Formula; Theory; Remark; Unrelaxed work of separation [J/m²]; Spacing [Å]; Work function of the contact [eV]; Change of vacuum level on adding the sheet [eV]
In(001) contact to single-layer h-BN; r2SCAN+rVV10; -; 0.277; 3.62; 3.955; -0.390
monolayer MoSe2 on W(100); r2SCAN+rVV10; the sheet didn't stay whole; 2.418; 2.246; 4.207; 0.314